DFT results

According to DFT (r2SCAN), Ba3Se2Cl2 (space group R-3m, No. 166) has a volumetric mass density of 4.33 g cm⁻³, an energy relative to the most stable decomposition products of 26 meV per atom and an atomization energy per atom of 4.57 eV per atom.

According to DFT-PBE, Sm2ZrN3 (space group C2/m, No. 12) has a shear modulus of 123 GPa and a tensile modulus of 300 GPa.

At the DFT (r2SCAN) level, Be2InF7 (space group C2/m, No. 12) shows a volumetric mass density of 2.70 g cm⁻³, an energy relative to the most stable decomposition products of 43 meV per atom and an atomization energy per atom of 4.80 eV per atom.

According to DFT (r2SCAN), Ca3TlGe (space group Cmcm, No. 63) has a net magnetic moment μ of 0.00 μB per atom.